Calculated properties

Q: What does r²SCAN-D4/SMD//B3LYP-D4 give for the SiON wet-etch step in which F⁻ cleaves the Si-O bond of the model cluster Si(NH2)3-OSiH3 in water (3 additional explicit water molecules, 1 M etchant, associative mechanism) (remark: this method missed its lab check)?
A: The ΔG_RC relative to isolated reactants (T = 25 °C) is 27.7 kJ mol⁻¹, the first transition-state free energy referenced to the reactants at infinite separation (silicon–fluorine bond formation, 25 °C) is 47.7 kJ mol⁻¹, the free energy of the adduct intermediate relative to the isolated reactants at 25 °C is 22.8 kJ mol⁻¹, the Gibbs free energy of TS2 (Si–O bond cleavage) relative to the separated reactants at 25 °C is 60.5 kJ mol⁻¹ and the relative Gibbs energy of the post-reaction complex (25 °C, separated reactants as zero) is -2.8 kJ mol⁻¹.

Q: What does LDA give for the 4-formula-unit perovskite SrTiO3 cell containing 1 Sc and 1 Nb in place of Ti atoms (zero-stress geometry in P1, lowest-energy atomic arrangement found, axes chosen so that a_pc ≤ b_pc ≤ c_pc) (remark: not checked against measurements; functionals disagree on how polar it is; omits the quantum motion that keeps real SrTiO3 non-polar; includes local shifts around the defects)?
A: The avg. Ti polar shift ∥ a is 0.028 Å, the mean Ti polar displacement ⟨u_b⟩ is 0.024 Å and the mean polar off-centring of titanium along the c axis is 0.002 Å.

Task: estimate the transition-state theory on r²SCAN-D4//PBE0-D3(BJ) result for the gas-phase reaction Zn(NEt2)2 → ZnH(NEt2) + EtN=CHMe (remark: not checked against measurements).
Answer: log10 of the HPL rate constant k∞ in s⁻¹ at 200 °C -5.1, log10 of the HPL rate constant k∞ in s⁻¹ at 300 °C -1.8 and log10 of the HPL rate constant k∞ in s⁻¹ at 400 °C 0.5

Task: estimate the rev-vdW-DF2//r²SCAN+rVV10 result for Cl/GaAs(110) with 17.7 Cl atoms nm⁻² adsorbed on the originally clean surface (periodic surface cell, 1.35 nm² in area) (remark: a rebuilt layer, which a real surface needn't reach; r2SCAN+rVV10 missed its lab check on level shifts).
Answer: shift of the vacuum level from the unmodified surface, relative to the potential deep in the slab 1.27 eV